First-principles data

| compound | space group | functional | bulk modulus B [GPa] |
|---|---|---|---|
| hexagonal GaZnZr4C2 | P-6m2, No. 187 | SevenNet-l3i5 (machine-learned potential) | 121 |